First-principles data

rev-vdW-DF2 run on Cu(CH₃CH(CH₃)NC(CH₃)NC(CH₃)CH₃) surface species on the (111) facet of Cu (remark: this method missed its lab check) finished: energy of formation from Cu(s), CH₄(g), NH₃(g) and H₂(g) = 6.78 eV
rev-vdW-DF2 run on SiO₂(101)-supported Rh_4 (α-cristobalite phase, 2.4 –OSiMe3 and 2.4 –OH per nm² of surface), prior to any reaction with the substrate (remark: the same calculation in r2SCAN+rVV10 missed its lab check; may include a change of the surface itself; an atom lies within the surface; rests on an intact structure that is metastable against reacting with the surface; the flat form isn't level) finished: energy of the heaped or upright form less the flat-lying form = -0.69 eV
r²SCAN+rVV10 run on amorphous HfO₂ after F-for-OH substitution at 0.8 nm⁻², from an initial OH coverage of 6.7 nm⁻², 1.20 nm² surface cell (remark: from a provisional projection; one patch of a glass that a learned potential made) finished: baseline mean ICOHP per surviving Hf–O back bond, prior to modification, surface Hf that goes on to bond 1 added F = -4.06 eV, back-bond strength as mean ICOHP after modification, intact Hf–O bonds of surface Hf bonded to 1 added F = -4.12 eV
PBEsol run on wz-GaN with a cation-site Gd concentration of 50%, zero external stress, random alloy modelled by one Ga₂₄Gd₂₄N₄₈ SQS, no domain walls (remark: not checked against measurements) finished: C11 = 172 GPa, C12 = 113 GPa, C13 = 109 GPa, C33 = 162 GPa, C44 = 55 GPa
ωB97X-D3(BJ) run on gaseous InCpMe2⁻, doublet, rearranged, anion of: (cyclopentadienyl)dimethylindium finished: shortest indium–carbon distance = 2.194 Å
one-shot HSE06 on r²SCAN+rVV10 orbitals and geometries run on free-standing TiO₂(101) thin film (rutile, P42/mnm, 6 cation layers), (2×1) surface cell of 50 Å², 1 NH₃ adsorbed per side (remark: not checked against measurements; sensitive to the arrangement of H; one-shot gaps come out too wide in this compound; the k-mesh can miss a band edge) finished: average electron affinity (EA) of the top and bottom surfaces = 2.38 eV, theoretical bandgap energy (counting any surface states) = 4.02 eV
rev-vdW-DF2 run on substitutional B on one Si site 0.5 Å below the Si-terminated (112) surface of tetragonal MoSi₂ finished: B height above the topmost atoms of the clean surface = -0.71 Å, B off-centering distance = 0.41 Å, shortest B–Si distance = 2.13 Å, shortest B–Mo distance = 2.35 Å, Bader effective charge of B = -0.99 e, max. host atom displacement = 1.02 Å
r²SCAN on r²SCAN+rVV10 geometries run on fluorinated silicate glass (SiOF) containing 7 at.% F (Si₃₆F₈O₆₈ cell), reaction Si-F + H2 → Si-H + HF of one molecule with one Si-F bond, one representative site, reacting bond 1.58 Å, attacked Si coordinated by F (1.58 Å) and 3 O (1.61, 1.61, 1.61 Å), leaving F by 1 Si (remark: the same calculation in r2SCAN+rVV10 missed its lab check on reaction energies; the glass is a bond-switching model) finished: energy change on reaction (starting from the free gas and the empty glass, by-product lost to the gas phase, negative if energetically favoured) = 1.43 eV
r²SCAN (VASP) run on Ge (Fd-3m, #227), interstitial Fe at the (111) extrinsic stacking fault, defect charge 0, most favorable bulk site taken as zero (remark: not checked against measurements; the reference site may not be converged) finished: relative energy of the site adjacent to 6 germanium atoms at a distance of 0.0 Å from the middle of the fault = 0.122 eV, relative energy of the site adjacent to 4 germanium atoms at a distance of 0.5 Å from the middle of the fault = -0.021 eV, relative energy of the site adjacent to 6 germanium atoms at a distance of 1.6 Å from the middle of the fault = 0.008 eV, relative energy of the site adjacent to 6 germanium atoms at a distance of 3.3 Å from the middle of the fault = -0.135 eV, relative energy of the site adjacent to 6 germanium atoms at a distance of 9.9 Å from the middle of the fault = 0.164 eV, relative energy of the site adjacent to 6 germanium atoms at a distance of 11.2 Å from the middle of the fault = 0.196 eV
scalar-relativistic MP2 run on isolated neutral Tl–Bi atom pair, lowest electronic state found, relative to the separated-atom limit (remark: not checked against measurements; lacks spin-orbit coupling, which matters here) finished: interaction energy at a separation of 2 Å = 4.642 eV, interaction energy at a separation of 2.2 Å = 1.186 eV, interaction energy at a separation of 2.4 Å = -0.209 eV, interaction energy at a separation of 2.6 Å = -0.907 eV
r²SCAN + T-matrix and Boltzmann transport run on α-Al₂O₃ (R-3c, #167), Sb_Al, q = +2, defect density 1×10²⁰ cm⁻³, without phonon-carrier scattering, orientational average (remark: this method missed its lab check on dopants that give free carriers) finished: κL (300 K, defect mass perturbation only) = 30.1 W m⁻¹ K⁻¹
RPBE on r²SCAN geometries run on TaSi2 (P6222), Zn migration by the vacancy mechanism, on Si's site, paired with a vacancy of Si, rich limits set by the pure elements or spontaneous vacancies, ignoring other compounds (remark: the same calculation in r2SCAN missed its lab check; diffusion in real samples may be far faster) finished: activation energy for diffusion including vacancy formation in the tantalum-rich limit = 1.94 eV, activation energy for diffusion including vacancy formation in the silicon-rich limit = 2.61 eV